Computed values

zinc-blende InAs [#216], chlorine-on-arsenic substitution (Cl_As), charge state +2, free-carrier scattering neglected, defect concentration 1 × 10²⁰ cm⁻³, T = 300 K, RTA; PBEsol (partly with r2SCAN force constants) + T-matrix and Boltzmann transport (remark: the same calculation in r2SCAN missed its lab check on dopants that give free carriers; the defect's scattering is probably a little low; the host's gap nearly or wholly closes in this functional); phonon frequency at 50% thermal conductivity accumulation: 0.78 THz; phonon MFP Λ at κ_cum/κL = 50%: 280 nm
α-Al2O3 [#167], yttrium-on-aluminum substitution (Y_Al), neutral defects, 1 × 10²⁰ cm⁻³, 300 K, RTA; r2SCAN + T-matrix and Boltzmann transport (remark: this method missed its lab check); phonon frequency at 50% thermal conductivity accumulation: 4.7 THz; phonon MFP Λ at κ_cum/κL = 50%: 40 nm